First-principles data

| compound | theory | Cl-Si distance in the transition state (breaking bond) [Å] | magnitude of the transition state's imaginary frequency (rigid slab) [cm-1] | net Bader charge on the adsorbate in the transition state [e] | zero-point correction to the forward barrier [eV] |
|---|---|---|---|---|---|
| reaction cyclo[CH(SiCl)CHCHCHCH]* → cyclo[CH(Si)CHCHCHCH]* + Cl* on Si-terminated hexagonal MoSi2(10-11) | rev-vdW-DF2 | 2.77 | 85 | -1.58 | -0.02 |